DFT results

When NaB12N15 (Amm2) is calculated with r2SCAN+rVV10, the energy of formation is -1.19 eV/atom.
We ran ensemble Monte Carlo (on r2SCAN's valleys corrected by HSE06, with an input set by hand) on ordered Hg0.4Zn0.6Se (Imm2) (bands: hse06, direction: fastest, kelvin: 300, field: 100, length: 50, deformation: 0.63) (remark: with an input chosen by hand) and found that its maximum drift velocity of electrons is 1.87 10⁷ cm/s, its field at which electrons reach 90% of their maximum velocity is 13 kV/cm, its field at the electrons' peak velocity is 17 kV/cm, its fall of the electrons' velocity between the field of its maximum and twice that field is 34 %, its mean velocity of electrons over their first 50 nm at 100 kV/cm is 4.33 10⁷ cm/s and its electron mobility along the field by Monte Carlo is 1300 cm²/(V s).
When GaCo4LiO8 (P63mc) is calculated with r2SCAN+U, the bulk modulus is 233 GPa.
We ran r2SCAN+U on Ti4Cu5Na10GeO20 (C2/m) and found that its lowest optical vibration at Γ is 110 cm⁻¹.